Simulation summary

We ran DFT (r2SCAN) on KFe2Se3 in Cmcm, orthorhombic and found that its ΔEf is -0.78 eV atom⁻¹.
We ran r2SCAN+U on CoZrF6 in P-1, triclinic and found that its ΔEf is -3.40 eV atom⁻¹.
We ran hybrid DFT (HSE06) on SrLaNbVO6 in Pc, monoclinic and found that its ΔEf is -3.10 eV atom⁻¹.
When La2Ni2I in I4/mmm, tetragonal is calculated with DFT (r2SCAN), the ΔEf is -0.52 eV atom⁻¹.